crystal & case & method & remark & isotropic part of the ²⁵Mg hyperfine tensor [MHz] & axial component b of the ²⁵Mg hyperfine tensor (A∥ = A_iso + 2b) [MHz] \\
\hline
magnesium oxide & nitrogen-on-oxygen substitution (NO), charge 0, spin 1/2, about D3d symmetry, nucleus: Mg with 5 O at 2.07 to 2.12 Å and 1 N at 2.14 Å, 2.14 Å from the atom with the most spin, mean of 6 alike & r2SCAN on HSE06 geometries & the isotropic part lacks core polarization & 0.15 & -0.84 \\